| Crystal | Space group | Theory | Remark | Formation enthalpy [eV per atom] |
|---|---|---|---|---|
| Li₂Ca₂STeF₂ | P4mm | r²SCAN+rVV10 | - | -2.6 |
| TaTi2Si2C5 | P3m1 | HSE06 | - | -0.1 |
| C₆H₉N₃S₂ | P2₁ | r²SCAN+rVV10+SOC | - | -0.1 |
| NaZnP | P-6m2 | PBEsol | - | -0.4 |
| Sn₃Pd₂ | P-3m1 | BEEF-vdW | - | -0.3 |
| CdInBiTe | R3m | HSE06 | - | -0.3 |
| Ga₄InHgS₈ | P-42m | BEEF-vdW | - | -0.6 |
| Ag₄Ni₂PtCo | I4mm | MS-B86bl | doubtful: it includes the strain energy of another functional's geometry | 0.2 |
| Sn₇S₂Se₂Te₃ | C2/m | r²SCAN | - | -0.3 |
| GaAlSSe₂ | P1 | rSCAN | doubtful: it includes the strain energy of another functional's geometry | -0.9 |
| SrTiNiAs2 | F222 | BEEF-vdW | doubtful: it includes the strain energy of another functional's geometry | -0.8 |
| Sn₂CdS₃ | Cmmm | r²SCAN+rVV10 | - | -0.5 |